crystal & space group & system & theory & remark & result \\
\hline
Cu3Ni4Pd & P2/c & - & DFT (r2SCAN) & - & shortest Ni–Cu bond length 2.44 Å; first-neighbor distance r(Ni–Ni) 2.45 Å; first-neighbor distance r(Cu–Cu) 2.49 Å; shortest Ni–Pd bond length 2.52 Å \\
diamond-cubic Ge & - & interstitial vanadium diffusion, q=+2, unpaired electrons: 3 & RPA+ on HSE06's orbitals & The program warned of gap_may_close & migration energy for three-dimensional diffusion 1.04 eV \\
Cd2HgO3 & R-3m & oxygen self-interstitial (O_i) & hybrid DFT (HSE06) & - & transition level ε(+1/0) measured from the VBM 0.54 eV; transition level ε(+1/0) measured down from the CBM 0.78 eV \\
alpha-quartz O2Si & - & hydrogen-phosphorus pair (H_i–P_Si) & hybrid DFT (HSE06) & P_Si–H_i(+2) is lower with its parts further apart & binding energy (Fermi level at the valence band maximum, isolated defects minus complex) -1.70 eV \\
Ca3Ti2O7 & Cmc21 & neutral Ti vacancy, Ti-rich & DFT (r2SCAN) & - & E_f 14.01 eV \\
AgGaS5Zn3 & P1 & substitutional promethium impurity at the silver site (Pm_Ag), at (0, 0, 0) on Wyckoff site 1a, growth optimized to form this defect & r2SCAN with HSE06 band edges & further charges may be stable & formation energy E_f of the defect with charge +2 for a Fermi level at the top of the valence band -0.81 eV; formation energy E_f of the defect with charge +1 for a Fermi level at the top of the valence band 1.42 eV; formation energy E_f of the defect with charge 0 for a Fermi level at the top of the valence band 3.75 eV \\
LaMg3Rh & P21/m & (001) surface, ending in Mg over 2 Mg & DFT (r2SCAN) & - & mean of the two principal surface stresses (tension positive) -0.4 N/m \\
chalcopyrite BCuSe2 & I-42d & substitutional arsenic impurity at the selenium site (As_Se) & r2SCAN with HSE06 band edges & - & unpaired electron count at charge 0 1; unpaired electron count at charge -1 0.00 \\
EuMo2O8Tl & P4/nnc & (2 0 1) face, top layer O (out of Mo2O2), then O, half a plane of Mo2O2, O, O, TlEu, O, O, O, Mo2O (out of Mo2O2) and O & DFT (r2SCAN) & - & perpendicular relaxation of the outermost oxygen atoms away from the slab's central plane 0.13 Å \\
BBrO3Pb2 & P321 & boron vacancy (V_B) & r2SCAN with HSE06 band edges & further charges may be stable & unpaired electron count at charge +2 1; unpaired electron count at charge +1 0.00; unpaired electron count at charge -1 0.00; unpaired electron count at charge -2 1; unpaired electron count at charge -3 0.00 \\
Er2MgSe4 & Fd-3m & selenium self-interstitial (Se_i), at the chemical potential limit most favorable to the defect & r2SCAN+rVV10 with HSE06 band edges & - & formation energy E_f of the defect with charge +2 for a Fermi level at the top of the valence band 0.74 eV; formation energy E_f of the defect with charge +1 for a Fermi level at the top of the valence band 0.75 eV; formation energy E_f of the defect with charge 0 for a Fermi level at the top of the valence band 1.18 eV; formation energy E_f of the defect with charge -2 for a Fermi level at the top of the valence band 5.77 eV \\
Br2Se2Zr & C2/m & - & r2SCAN+rVV10 & - & monolayer thickness between outermost atomic centers 4.27 Å; interlayer distance in the bulk crystal 6.52 Å; shortest interlayer contact 3.53 Å \\